{"formula": "amorphous In-Ga oxide (In:Ga = 3:1)", "case": "O atom (bonded to 2 In and 2 Ga; to 1 In and 2 Ga without the defect; 3.50 Å from the defect) at an O vacancy (charge +2; the missing O was bonded to 1 In and 2 Ga; nearest metals Ga at 2.0 Å, Ga at 2.1 Å, In at 2.2 Å, Ga at 3.2 Å and In at 3.2 Å)", "xc": "HSE06 on r²SCAN geometries", "remark": "such values missed their lab check; a learned potential made the glass", "quadrupole coupling C_Q of ¹⁷O [MHz]": -2.77}
{"formula": "beta-Si3N4", "case": "H–O complex (H(i)–O(i)), spin-polarized, total moment 1 μB at charge state 0 and 0 μB at charge state -1, not the lowest-energy structure but a metastable one at charge state 0", "xc": "DD-r²SCAN + one-dimensional multiphonon theory with HSE06 coupling", "remark": "one charge is never the lowest (negative U); from an extrapolated curve; near or past the s-wave limit, so it only shows fast capture; such values missed their lab check badly, and real capture can be far faster", "direct multiphonon capture cross-section at 300 K (hole capture at charge -1) [cm²]": 1.2e-13}
{"formula": "dissociation of cyclo[C(CH2)CCHCHCH]* into cyclo[C(CH)CCHCHCH]* and H* on the Si-terminated PtSi(011) surface (axes b < a < c)", "xc": "optB88-vdW//rev-vdW-DF2", "remark": "not checked against measurements", "reaction energy (each species adsorbed separately) [eV]": -0.16}
{"formula": "free-standing (100) film of 2 cation layers cut from body-centred tetragonal (P42/mnm) AlN", "case": "orientation given in the axes of a 5.3 × 5.3 × 3.1 Å cell, both faces clean", "xc": "LDA on r²SCAN+rVV10 geometries", "remark": "not checked against measurements", "energy of the crystal that it was cut from relative to the bulk wurtzite (P63mc) phase [meV per cation]": 81.2}
{"formula": "gas-phase reaction S(OEt)2 → S(OEt) + OEt", "xc": "a collision-limit estimate on CCSD(T)//PBE0-D3(BJ)", "remark": "not checked against measurements", "log10 of an upper bound on the high-pressure rate constant in s⁻¹ (200 °C)": -9.4, "log10 of an upper bound on the high-pressure rate constant in s⁻¹ (300 °C)": -4.2, "log10 of an upper bound on the high-pressure rate constant in s⁻¹ (400 °C)": -0.5}
{"formula": "NbSi2", "sg": "P6_222", "case": "O atoms dispersed at random in the lattice interstices, 12.2 defects per 100 lattice sites", "xc": "r²SCAN on PBEsol geometries", "density of states at the Fermi level [states/(eV atom)]": 0.30}
{"formula": "amorphous Si44N62H26 (a model of SiN:H at 20 at.% H concentration)", "case": "reaction Si-H + H2 → Si-H + H2 of one molecule with one Si-H bond, at one 1.48 Å bond picked for a low transition state, with the attacked Si bonded to 1 H and 3 N, and the leaving H to 1 Si, before the molecule comes", "xc": "r²SCAN+rVV10", "remark": "the glass is a bond-switching model", "Bader charge of the attacked Si [e]": 3.00, "Bader charge of the leaving H [e]": -0.68}
{"formula": "the reaction CF3* → CF2* + F* on Rh(211)", "xc": "harmonic transition-state theory on rev-vdW-DF2", "remark": "this method missed its lab check on barriers", "log10 of the forward rate constant in s⁻¹ (200 °C)": 10.7, "log10 of the forward rate constant in s⁻¹ (300 °C)": 11.1, "log10 of the forward rate constant in s⁻¹ (400 °C)": 11.3, "log10 of the backward rate constant in s⁻¹ (300 °C, per site at unit coverages)": 3.7}
{"formula": "Cu_S in free-standing monolayer 2H-WS2", "xc": "HSE06 hybrid DFT", "remark": "such values missed their lab check", "transition level above valence band (+1/0) [eV]": 0.82, "transition level below conduction band (+1/0) [eV]": 1.54, "transition level relative to the vacuum level (+1/0) [eV]": -5.30, "transition level above valence band (0/-1) [eV]": 1.90, "transition level below conduction band (0/-1) [eV]": 0.46, "transition level relative to the vacuum level (0/-1) [eV]": -4.21}
{"formula": "neutral Cl atom interacting with a neutral Fe atom in vacuum", "case": "lowest-energy electronic solution found, classical scattering integral over the repulsive part of the pair potential, energy as E_CM", "xc": "scalar-relativistic ωB97M-V", "remark": "not checked against measurements", "momentum-transfer cross section (at 100 eV) [Å²]": 3.00, "momentum-transfer cross section (at 300 eV) [Å²]": 1.79, "momentum-transfer cross section (at 1000 eV) [Å²]": 0.927, "momentum-transfer cross section (at 3000 eV) [Å²]": 0.435}
{"formula": "aqueous cleavage of the Si-H bond of Si(OSiH3)3-H (a cluster model of silicon's native oxide) by water (helped by F⁻)", "case": "1 M etchant, 3 more waters treated explicitly, associative channel", "xc": "ωB97M-V/C-PCM//B3LYP-D4", "remark": "this method missed its lab check; the change with temperature is unreliable", "log10 of the Eyring rate per bond in s⁻¹ (80 °C, 1 mol/L of etchant)": -2.1}
{"formula": "reaction Ir(Cp)* + O* → Ir* + cyclo[CH(O)CHCHCHCH]* on Ir(211)", "xc": "optB88-vdW//rev-vdW-DF2", "remark": "this method puts whole depositions too far uphill", "reaction energy (each species adsorbed separately) [eV]": 0.86}